Calculated properties

Calculations on B4 MgSe with DFT-PBE yield a formation energy of -1.3 eV per atom. Experiment gives MgSe (NaCl type (B1), Fm-3m) a formation enthalpy of -272 kJ/mol (298 K).
Calculations on HfZrGe₂O₈ [C2/m, #12] ([010] axis strained by +1.5%, remaining dimensions unchanged) with DFT-r2SCAN yield a hole mass (harmonic mean over directions) of 1.711 m_e.
With DFT-PBE, we obtain for LaBiSc2O6 [R32] a theoretical band gap of 1.9 eV.
With DFT (LDA), we obtain for BSb [F-43m] a volume of 17 Å³ per atom.
With DFT-r2SCAN, we obtain for ordered Si₀.₅Sn₀.₅ [Pmma, #51] (remark: without LO-TO splitting) a highest zone-center phonon of 405 cm⁻¹.
Calculations on SrZrZn₄Sb₄ [P2/m, #10] with PET-OMat-S (machine-learned potential) yield a bulk modulus of 50 GPa.
Calculations on Hf3ZrO8 [Cmmm] (at 10 GPa) with DFT-PBEsol (remark: doubtful) yield a hole mass (harmonic mean over directions) of 0.699 m_e.
With DFT-PBE, we obtain for Hf₄Zr₂C₃N₃ [Cm, #8] (biaxial ε∥ = +1.2%, (010) plane) a density of states within about 0.4 eV of the Fermi level of 0.237 states/eV per atom, an energy relative to the unstrained cell of 5.774 meV/atom and a mean in-plane stress, positive in tension of 6.052 GPa.
Calculations on InTe₂ [P3̄m1, #164] (biaxial ε∥ = +2%, (001) plane) with PW91 yield a density of states within about 0.2 eV of the Fermi level of 0.604 states/eV per atom, an energy relative to the unstrained cell of 4.277 meV/atom and a mean in-plane stress, positive in tension of 1.109 GPa.
With MACE-MPA-0 (machine-learned potential), we obtain for Y₂HfSiO₇ [Cm, #8] a volume of 15 Å³ per atom.
With DFT-PBE, we obtain for FeIr₃ [Pm3̄m, #221] (remark: not the ground state) a density of 18.80 g/cm³, a mean distance to the nearest neighbour of 2.703 Å, a lattice constant a of 3.823 Å and a mean distance from the Fe site to its 12 nearest neighbours of 2.703 Å. As measured, it has a density of 19.3 g/cm³ (chengdeite, X-ray density) and a = 3.792 Å (chengdeite).
With DFT-PBEsol, we obtain for ordered GaP₀.₅As₀.₅ [P4̄m2, #115] (biaxially strained by +1% in the (100) plane, cell otherwise fixed) (remark: doubtful) a static dielectric constant of 15.
With LDA (VWN), we obtain for Al₂GaP₂As [P3m1, #156] (biaxial ε∥ = +3%, (101̄0) plane) a theoretical band gap of 0.9 eV.
With GFN1-xTB (tight binding), we obtain for ordered Ge₀.₂Si₀.₈C [I4̄m2, #119] (+1.2% uniaxial deformation along [110]) a volume of 12 Å³ per atom.
With DFT (LDA), we obtain for MgCdZnO₃ [P3m1, #156] (biaxial ε∥ = -2%, (112̄0) plane) an electron effective mass of 0.21 electron masses.
With DFT-PBE, we obtain for CoPdSi₂ [P2₁, #4] a formation energy of -0.4 eV per atom.